Calculations on near-interface trivalent silicon (two Si back bonds, one O back bond), HfSiO$_{4}$ on Si(001) (0.7 Å into the Si from interface 1, the upper (001) face of Si against HfSiO4, total charge +1, reaction: Si-H + H in a bond of the channel → bare Si + H2) with HSE06 (remark: one path at one site in one model; the reactants have a lower arrangement; this method missed its lab check) yield a forward barrier of 0.96 eV and a reaction energy (final less initial state) of 0.27 eV.

With transition-state theory with Eckart tunneling on CCSD(T)//ωB97X-D3(BJ), we obtain for the gas-phase proton-transfer reaction MoO$_{2}$Br$_{2}$ + CH$_{3}$CH$_{2}$OH → MoO$_{2}$(CH$_{3}$CH$_{2}$O)Br + HBr (remark: the same calculation in ωB97M-V missed its lab check on rates; its basis overbinds saddles with such heavy atoms, so the barrier is probably too low) a log10 of the rate constant in cm³ molecule⁻¹ s⁻¹ (100 °C, high-pressure limit) of -18.7, a log10 of the rate constant in cm³ molecule⁻¹ s⁻¹ (200 °C, high-pressure limit) of -18.0, a log10 of the rate constant in cm³ molecule⁻¹ s⁻¹ (300 °C, high-pressure limit) of -17.4 and a log10 of the rate constant in cm³ molecule⁻¹ s⁻¹ (400 °C, high-pressure limit) of -17.0.

With harmonic transition-state theory on optB88-vdW//rev-vdW-DF2, we obtain for the reaction Ti(CH3CH(CH3)O)4* → Ti(CH3CH(CH3)O)3* + CH3CH(CH3)O* on Si-terminated C54-TiSi2(111) precovered with 2.8 CH3CH(CH3)O per nm² (1.82 nm² cell) (remark: the same calculation in rev-vdW-DF2 missed its lab check on clean surfaces' barriers; the surface itself rearranges; the search may have missed a lower arrangement of the layer; may be too fast, as any rise to the separated fragments isn't counted) a log10 of the forward rate constant in s⁻¹ (200 °C) of -5.1, a log10 of the forward rate constant in s⁻¹ (300 °C) of -2.5, a log10 of the forward rate constant in s⁻¹ (400 °C) of -0.7 and a log10 of the reaction probability per collision from the gas (300 °C, if the layer doesn't block it) of -10.2.

With ωB97M-V//r2SCAN+rVV10, we obtain for the ligand transfer F* + SiBr4 → Br* + SiFBr3, which hands Br to a top Al atom (originally bonded to 3 O and 3 F) on fluorinated α-Al$_{2}$O$_{3}$(0001), θ(F) = 15.3 nm⁻² (1.37 nm² supercell) (remark: r2SCAN+rVV10 missed its lab check on barriers; a higher saddle may lie on the way; a surface atom is also pulled from its site) an activation barrier (from the adsorbed state) of 3.16 eV, a transition-state energy (relative to the separated reactants) of 2.77 eV, a reverse barrier (from the adsorbed products) of 1.01 eV and an overall barrier (largest rise from any state to a later one, desorption included) of 3.16 eV.

With G0W0@r2SCAN + r2SCAN relaxation energies, we obtain for the Ni interstitial (Ni$_{i}$) in silicon carbodiimide nitride (Aea2) (remark: a lower state may be missing; less sure for a partly filled d or f shell; the host's gap may be too narrow; not converged with the cell's size; not checked against measurements) a transition level above valence band (+1/0) of 3.65 eV.

Calculations on a single C adatom on Nb(110) with r2SCAN+rVV10 (remark: not checked against measurements; one such structure, met by chance) yield an adsorption energy from the free atom, once it has entered or rearranged the surface of -8.587 eV.

With r²SCAN, we obtain for interstitial Br in HfN (Fm-3m) (most stable site, Br takes a site of N and pushes that atom out, Br next to 4 N and 6 Hf, host N displaced off the lattice sites) a vibrational energy ħω of Br in the fixed host (lowest of three modes) of 33 meV, a vibrational energy ħω of Br in the fixed host (middle of three modes) of 33 meV and a vibrational energy ħω of Br in the fixed host (highest of three modes) of 35 meV.

With PBEsol on HSE06 geometries, we obtain for the Li interstitial paired with substitutional Pt (Li$_{i}$–Pt$_{Si}$) in elemental silicon-I (charge -1, spin 1, about Cs symmetry, nucleus: Pt with 4 Si at 2.32 to 2.35 Å and 1 Li at 2.45 Å, part of the defect and with the most spin) (remark: transition-metal guests' couplings missed their lab check; the ground state is unsure; sensitive to the k-mesh; rough, as it's sensitive to the k-mesh; the orbital term is left out, and may be large) an axial ¹⁹⁵Pt hyperfine coupling b (A∥ = a + 2b) of -74.1 MHz.

Calculations on a Ga atom (bonded to 5 O at 1.89 to 1.99 Å) in indium gallium oxide (amorphous, 1 In per 2 Ga) (pristine, quenched model 6) with LAK on r2SCAN geometries (remark: such values missed their lab check; a learned potential made the glass; the sign means little, as η is near 1) yield a quadrupole coupling C_Q of ⁷¹Ga of -11.4 MHz.

Calculations on an F atom (bonded to 2 Hf of the surface) of reacted WF6 (split into F5H2NW (with NH2 from the slab, on Hf and O) and F (on Hf)) on aminated m-HfO$_{2}$(001) with 3.8 bridging NH$_{2}$/nm² and 3.8 bridging OH/nm² (at a coverage of 0.95/nm²) with r2SCAN ΔSCF on r2SCAN+rVV10 geometries (remark: not checked against measurements; the surface is metastable, as it has a lower form; other products may be lower) yield a core-level F 1s binding-energy shift (relative to F bonded to W in gaseous WF6) of -4.12 eV, an initial-state part of the F 1s shift (relative to F bonded to W in gaseous WF6) of -2.90 eV and a final-state (screening) part of the F 1s shift (relative to F bonded to W in gaseous WF6) of -1.22 eV.

Calculations on tetragonal (P42/nmc) HfO2 with Ca on 6.25% of the cation sites and W on 6.25% of the cation sites (stress-free, one quasi-random Hf28Ca2W2O64 cell) with HSE06 on r2SCAN+rVV10 geometries (remark: not checked against measurements; the tetragonal cell is distorted, and is tetragonal only on average) yield a highest filled level relative to the polar Pca21 phase's (aligned at the anions) of -0.08 eV and a lowest empty level relative to the polar Pca21 phase's (aligned at the anions) of 0.26 eV.

With r²SCAN, we obtain for an O atom (bonded to 1 Ga and 2 Zn; 2.31 Å from the defect) at an O vacancy with one H 2.6 Å away (charge -1; as H on metal; the missing O was bonded to 1 Ga and 3 Zn; the metals nearest to the vacant site are Ga at 1.5 Å, Zn at 1.7 Å, Zn at 1.8 Å, Zn at 3.0 Å and Ga at 3.3 Å) in a-InGaZnO (In:Ga:Zn = 1:3:2) (remark: not checked against measurements; a learned potential made the glass; metals trap two of the electrons, and in HSE06 such forms are almost never as stable as charge +1; without the cell's charged background, about 0.2 eV higher per unit of positive charge; with the core hole its sign may differ) an initial-state O 1s binding-energy shift (relative to its element's mean in the defect-free film) of -0.65 eV and an initial-state O 1s binding-energy shift (relative to the same atom without the defect) of -0.46 eV.

With BEEF-vdW on rescaled rev-vdW-DF2 geometries, we obtain for inward diffusion of B at the Si-terminated (011) facet of MnP-type RhSi (lattice parameters b < a < c, 1.3 B atoms per nm², most stable surface site → most stable site 0–2.15 Å deep) (remark: not checked against measurements) an overall barrier (without zero-point energy) of 0.57 eV.

With LC-ωPBE-D3(BJ)/SMD//B3LYP-D4, we obtain for the aqueous cleavage of the Ge-O bond of Ge(GeH3)(OH)2-OGeH3 (a cluster model of germanium's native oxide) by F⁻ (plus 3 explicit H2O, etchant conc. 1 M, proceeding associatively) (remark: this method missed its lab check) a Gibbs energy of the reactant complex relative to the separated reactants (25 °C) of 32.4 kJ/mol, a Gibbs energy of the first transition state relative to the separated reactants (Ge-F forms, 25 °C) of 50.7 kJ/mol, a Gibbs energy of the intermediate relative to the separated reactants (adduct, 25 °C) of 38.8 kJ/mol, a Gibbs energy of the second transition state relative to the separated reactants (Ge-O breaks, 25 °C) of 83.6 kJ/mol and a Gibbs energy of the product complex relative to the separated reactants (25 °C) of 43.0 kJ/mol.

With r2SCAN+rVV10, we obtain for the band of the Si-O stretch of O bonded to Ru and Si (one mode per cell) at the reacting site before the step O-Ru(C5H5)* + H2O + H2O → O-Ru(OH)* + CpH + H2O (earlier: RuCp2 binds at O-H and loses Cp as CpH) on (101) surface of α-cristobalite SiO$_{2}$ with 4.9 Q³ silanols/nm² (1.6 nm² surface cell) a mean length of the stretching bonds of 1.592 Å, a Cartesian force constant between the bond's two atoms (along the bond) of 31.0 eV/Å² and a share of the named motion in the band of 79 %.

With RPBE//rev-vdW-DF2, we obtain for the reaction CH3CH(CH3)OH* → CH3C(CH3)OH* + H* on Ru(0001) precovered with 2.0 CH2CHCHCH2 per nm² (1.02 nm² cell) (remark: the reactant is unbound in this method, so this means little) an activation barrier from the adsorbed reactant of 1.37 eV.